Simulation summary

- PtSi, (100) film, about 8 Å thick, with Al for the outermost Si: rev-vdW-DF2 density of states within about 0.2 eV of the Fermi level 0.485 states/eV per atom
- Nb3Ru5Ta2 [P2/m], Pb_{Ta} center, 1 in 6: hybrid DFT (HSE06) (remark: doubtful: the cell isn't fully relaxed) substitution energy 2.17 eV
- F8SiZn2 (010) surface [C2/m], 9.7 Å film: AM05 (remark: doubtful: it includes the strain energy of another functional's geometry) surface energy 0.52 J/m2
- Pd14ScV [P4/mmm], Sc_{Pd}[0] center (site 3 of 5), 32-atom cell, from the pure elements: DFT (PBEsol) formation energy -2.93 eV
- Bi2Rh2Y [Pmmn], Bi_{i}[0] center, 30-atom cell, from the pure elements: r²SCAN+SOC (remark: doubtful: it includes the strain energy of another functional's geometry) formation energy 2.21 eV
- NiRu2Sc3 [P4/mmm], Zn_{Ni} center, 1 in 4: DFT (r2SCAN) lattice constant a 3.221 Å, lattice constant c 9.423 Å, mean distance from the doped site to its 14 nearest neighbours 2.969 Å, change in volume per atom 1.489 %
- calcite-type ScBO3 [R-3c]: HSE06+BSE binding energy of the lowest direct exciton 0.849 eV, energy of the lowest bright exciton 5.470 eV, refractive index at 589 nm with excitons 1.982 [measured: refractive index 1.872 (calcite type, in the basal plane)]
- Co3Mo2Si4 (100) surface [Imm2], 7.7 Å film: WC density of states within about 0.2 eV of the Fermi level 0.423 states/eV per atom
- Pt4Sn (001) surface [Imma], 22.0 Å film: hybrid DFT (HSE06) (remark: doubtful: it includes the strain energy of another functional's geometry) surface energy 1.70 J/m2
- IrSiY2 [C2], Pt_{Ir} center, 1 in 7: DFT (r2SCAN) density of states within about 0.4 eV of the Fermi level 0.686 states/eV per atom
- Hf2S4Se2Zr [Cm], sheet, 1 layer: HSE06+D3 calculated band gap 1.63 eV
- Al4AsSb3 [P3m1], Sb_{As}[0] center, 72-atom cell: hybrid DFT (HSE06) calculated widest gap near the Fermi level 1.080 eV, calculated gap between filled and empty levels 1.080 eV
- Ge2LaNi2Zr (11-20) surface [P-3m1], 6.3 Å film: HISS (remark: doubtful: it includes the strain energy of another functional's geometry) surface energy 1.82 J/m2
- O8ScTa2Y [P2], V_{Ta}[0] center (site 1 of 2), 24-atom cell: DFT (r2SCAN) mean outward shift of the defect site's first shell of neighbours 0.257 Å, largest shift of a host atom 0.767 Å
- Pb3Sn2S3Se2 [I4mm], (110) surface, 11.8 Å film: SCAN calculated band gap 1.37 eV
- Na2TiO3 [C2/c], (001) surface, 5.0 Å film: hybrid DFT (HSE06) calculated band gap 4.76 eV
- Cs3K2NaP3H3 [R3]: DFT (r2SCAN) volume 30.3 Å³/atom
- AlCdGaTi [Pmm2]: HISS density of states within about 0.4 eV of the Fermi level 0.249 states/eV per atom
- rhombohedral CNi3: GAM density of states within about 0.4 eV of the Fermi level 0.595 states/eV per atom
- Br2La [R3m]: r²SCAN+D3(BJ) density of states within about 0.2 eV of the Fermi level 1.460 states/eV per atom, mean Fermi velocity 1.121 10⁵ m/s
- Br4PdTl2 [P4/mmm], V_{Tl}[0] center, 28-atom cell, from the pure elements: DFT (r2SCAN) formation energy 2.46 eV
- Mo3Ta3W2 [R-3m], Sc_{Ta} center, 1 in 12: r²SCAN+rVV10+SOC substitution energy 1.46 eV
- Pt3S4Se4V, sheet: HISS calculated widest gap near the Fermi level 1.416 eV, calculated gap between filled and empty levels 1.416 eV, largest spin moment on one atom 1.254 μB
- As2GaIn2Sb [P-3m1], Al_{Ga} center, 1 in 4: DFT (PBEsol) density of states within about 0.4 eV of the Fermi level 0.466 states/eV per atom